PBEsol run on SnFeNa₂S₄ (Fmm2, No. 42), fixed Ag₂FeSnS₄ cell (remark: doubtful: the gap is so narrow that the bands may be inverted) finished: hole mass (harmonic mean over directions) = 0.933 m_e